Computed values

1. InGaZnO4 in P2/m, Ir on Ga's site, with its cations ordered, in its lowest form at each charge: hybrid DFT (HSE06) (remark: the supercell may bias an open shell's anisotropy; not checked against measurements) transition level above the valence band top at a hydrostatic volume change of -1.5% (+1/0) 2.199 eV, transition level above the valence band top at a hydrostatic volume change of +1.5% (+1/0) 2.230 eV, transition level above the valence band top at -2% biaxial strain in the (001) plane (+1/0) 2.392 eV, transition level above the valence band top at +2% biaxial strain in the (001) plane (+1/0) 2.088 eV, transition level above the valence band top at -1% strain under uniaxial stress along [100] (+1/0) 2.240 eV, transition level above the valence band top at +1% strain under uniaxial stress along [100] (+1/0) 2.182 eV